Computed values

1. AcP3O9 (C2221): r²SCAN energy above hull 0.0 meV/atom, cohesive energy 5.76 eV/atom, density 3.99 g/cm³, formation energy with spin-orbit coupling -2.744 eV/atom
2. orthorhombic AgPtSbS3 (P212121, orthorhombic): r2SCAN + spin-orbit coupling valence spin splitting 41 meV, conduction spin splitting 6 meV